First-principles data

clean (100) surface of TiN, bis(ethylcyclopentadienyl)ruthenium adsorbed on a full inhibitor layer of acetylacetone (enol) (bound by Hacac → C5H7O2* + ½ H2; 3.4 per nm²), less one molecule per cell,, supercell area of 1.78 nm² by rev-vdW-DF2//r2SCAN+rVV10 (remark: not checked against measurements; its electronic state is in doubt) => molecular adsorption energy, E(surface + molecule) − E(surface) − E(molecule) -0.54 eV